Computed values

compound  space group  system  experimental value  method  remark  result
cubic Mg4Se3S  Pm-3m  -  -  PBEsol  -  volumetric mass density 3.895 g/cc; average nearest-neighbour interatomic distance 2.692 angstrom; average nearest-neighbor distance around S (CN = 6) 2.692 angstrom; average nearest-neighbor distance around Se (CN = 6) 2.692 angstrom
rhombohedral LaCoCu2  R3m  -  -  PET-OMat-S (machine-learned potential)  -  formation energy from the elements -0.07 eV atom⁻¹
Nb2Ga  P-62m  on the lattice of Nb2Si  -  PBEsol  -  electronic density of states near the Fermi level (within about 0.2 eV) 0.627 states/eV per atom
trigonal NbBrCl  P3m1  using the VBrCl cell parameters  -  r2SCAN+D3(BJ)  doubtful: a missing or small moment may come from starting with too little spin, or none  electronic density of states near the Fermi level (within about 0.2 eV) 0.756 states/eV per atom; mean Fermi speed 4.153 10⁵ m/s
rhombohedral Pd5Sn  R32  -  -  PBEsol  -  incompressibility 188 GPa
trigonal InGa2N3  P3m1  +2.4% (0001) biaxial strain, out-of-plane dimension fixed  -  MN15-L  -  calculated smallest direct gap 0.551 eV
rhombohedral Y6BiO12  R-3  -2.4% uniaxial deformation along [0001], cell otherwise fixed  -  r2SCAN  -  lowest Γ-point phonon frequency excluding acoustic modes (imaginary reported as negative) 130.4 1/cm
orthorhombic LaIn2  Imma  -  -  HSE03  doubtful: the average over energy may be far from the value at the Fermi level itself, and can even change the other way  electronic density of states near the Fermi level (within about 0.4 eV) 0.583 states/eV per atom
orthorhombic Mg6La4LiAg  Fmm2  -  -  PBEsol  -  lowest Γ-point phonon frequency excluding acoustic modes (imaginary reported as negative) 41.37 1/cm
cubic AlNbO4  F-43m  -  -  LC-ωPBE  -  calculated energy band gap 11.95 eV
cubic PtAg3  Pm-3m  uniaxial [111] strain of +3%  -  EAM (force field)  -  lowest Γ-point phonon frequency excluding acoustic modes (imaginary reported as negative) 90.60 1/cm
trigonal HgZnSSe  P3m1  (0001)-plane biaxial strain: +1%  -  HSE06  -  calculated energy band gap 0.82 eV
SrRu2GeAs  I4mm  -  -  HISS  -  lowest Γ-point phonon frequency excluding acoustic modes (imaginary reported as negative) 119.6 1/cm
LaPdGeP  P4/nmm  -  -  rev-vdW-DF2  -  electronic density of states near the Fermi level (within about 0.2 eV) 0.489 states/eV per atom
orthorhombic Pb2SrS3  Immm  -  -  r2SCAN+rVV10  doubtful  conduction-band effective mass 0.27 m_0
orthorhombic Al2TaNbO8  Imm2  -  -  HSE06  -  average nearest-neighbor distance around Ta (CN = 6) 1.979 angstrom
MgSn2GeO4  I4mm  -  -  rVV10  -  conduction-band effective mass 0.40 m_0
MoVTe4  P-6m2  -  -  PBEsol+DMFT  -  maximum dynamically screened moment of a d shell in the paramagnetic state 0.761 μ_B; maximum equal-time d-shell moment 2.007 μ_B; mass enhancement factor 1.715
A-type Y2O3  -  -  Y2O3 (cubic, Ia-3): static permittivity 15  r2SCAN  -  static dielectric constant ε0 18.8
TiNbGe2Si2  F222  -  -  HSE06  -  formation energy from the elements -0.50 eV atom⁻¹
V2Cr3  I4/mmm  +0.5% biaxial strain in the (110) plane  -  r2SCAN  -  lowest Γ-point phonon frequency excluding acoustic modes (imaginary reported as negative) 126.8 1/cm
Co3PtGeSi3  R3  -  -  r2SCAN  -  volumetric mass density 9.284 g/cc; average nearest-neighbour interatomic distance 2.364 angstrom; unit cell dimension a 6.395 angstrom; lattice constant c 8.011 angstrom; ⟨dNN⟩ (Pt site, 13-fold coordination) 2.635 angstrom
orthorhombic Y2Mn3RuSi4  C222  -  -  PBEsol+DMFT  -  calculated energy band gap 0.00 eV
trigonal Sc2H2ClBr3  P3m1  -  -  LDA  -  conduction-band effective mass 1.49 m_0
BaCaCu2Ag2  P-3m1  -  -  PET-OMAD-S (machine-learned potential)  -  lowest Γ-point phonon frequency excluding acoustic modes (imaginary reported as negative) 60.68 1/cm
orthorhombic TaNb2CN2  Amm2  -  -  PBEsol+DMFT  -  calculated energy band gap 0.00 eV
monoclinic SrGeN2O8  C2/m  -  -  PBEsol  -  conduction-band effective mass 0.64 m_0
hexagonal YPdIn  P-62m  -  -  OFR2  -  atomic volume 21.2 Å³/atom
monoclinic Al2In  C2/m  -  -  LDA  doubtful: it includes the strain energy of another functional's geometry  formation energy from the elements 0.15 eV atom⁻¹
rhombohedral PbGe3Si2N8  R3m  -  -  LDA  -  calculated energy band gap 1.68 eV
Mo8Pd  I4/mmm  on the lattice of Nb8Pd  -  PBEsol  -  electronic density of states near the Fermi level (within about 0.2 eV) 1.046 states/eV per atom
Si7Ge5P16  P1  -  -  N12  -  atomic volume 20.3 Å³/atom